Computed values

Crystal; Symmetry; Functional; Elastic stiffness constant C33 [GPa]; Elastic stiffness constant C44 [GPa]
SrBa2O3; P-3m1, No. 164; DFT-PBE; 129.4; 43.08